At the DD-r2SCAN level, a defect pair of a N substitutional on O and a N substitutional on O in cubic yttrium(III) oxide (global-minimum configuration found for each charge state) (remark: the supercell may bias an open shell's anisotropy; not checked against measurements) shows a minimum dE_f/dε over defect orientations for biaxial tensile strain in the (001) plane, q = +3, E_F at the VBM of -169 meV/%, a biaxial strain coefficient of the defect formation energy ((001) plane, tensile positive), highest value over all orientations, charge state +3, Fermi energy at the valence-band edge of -41 meV/%, a rate of change of the formation energy with uniaxial-stress tensile strain along [110], q = +3, Fermi energy at the valence band edge, lowest value over orientations of -76 meV/% and a maximum strain derivative of the defect formation energy over orientations, uniaxial tension along [110], charge state +3, Fermi level at the VBM of 17 meV/%.
According to HSE06, Mg on Al's site next to a vacancy of Al in α-Al2O3 [R-3c] (in its lowest form at each charge) (remark: the pair may not be bound; the supercell may bias an open shell's anisotropy; not checked against measurements) has a dE_f/dε_∥ ((001) biaxial strain, tension positive, charge state -2, E_F = E_VBM) of -340 meV/%, a rate of change of the formation energy with uniaxial-stress tensile strain along [100], q = -2, Fermi energy at the valence band edge, lowest value over orientations of -145 meV/% and a maximum strain derivative of the defect formation energy over orientations, uniaxial tension along [100], charge state -2, Fermi level at the VBM of -100 meV/%.
According to HSE06, a defect pair of a Ti substitutional on Hf and a Sr substitutional on Hf in polar orthorhombic hafnium dioxide [Pca2₁] (global-minimum configuration found for each charge state) (remark: the pair may not be bound; the supercell may bias an open shell's anisotropy; not checked against measurements) has a dE_f/dε_∥ ((001) biaxial strain, tension positive, charge state -3, E_F = E_VBM) of -251 meV/% and a formation energy strain slope, uniaxial tension ∥ [100], q = -3, E_F − E_VBM = 0 of -30 meV/%.
According to HSE06, Zn on Ga's site next to Zn on Ga's site in β-Ga2O3 [C2/m] (in its lowest form at each charge) (remark: the supercell may bias an open shell's anisotropy; not checked against measurements) has a dE_f/dε_∥ ((001) biaxial strain, tension positive, charge state -1, E_F = E_VBM) of -116 meV/% and a formation energy strain slope, uniaxial tension ∥ [100], q = -1, E_F − E_VBM = 0 of -54 meV/%.
According to r2SCAN, W on Hf's site next to Y on Zr's site in HfZrO4 [Pc] (an ordered alloy, in its lowest form at each charge) (remark: the supercell may bias an open shell's anisotropy; not checked against measurements) has a dE_f/dε_∥ ((001) biaxial strain, tension positive, charge state -1, E_F = E_VBM) of -59 meV/% and a formation energy strain slope, uniaxial tension ∥ [100], q = -1, E_F − E_VBM = 0 of 15 meV/%.
According to HSE06, an Os substitutional on Ge in rutile germanium oxide (global-minimum configuration found for each charge state) (remark: the supercell may bias an open shell's anisotropy; not checked against measurements) has a slope of the defect formation energy versus biaxial strain in the (001) plane (tensile positive) for charge state 0 of -34 meV/% and a dE_f/dε (uniaxial stress ∥ [100], tensile ε > 0, q = 0) of -9 meV/%.